DFT results

compound & space group & theory & result \\
\hline
pentamagnesium digallide & Ibam & r2SCAN meta-GGA & L* 90; a* coordinate in CIELAB color space 1; CIELAB yellow-blue coordinate b* -1; C* 2 \\
ordered LaSb0.5P0.5 & R-3m & r²SCAN+rVV10 & 450 nm reflectance 37 %; 550 nm reflectance 31 %; 633 nm reflectance 32 %; 650 nm reflectance 33 % \\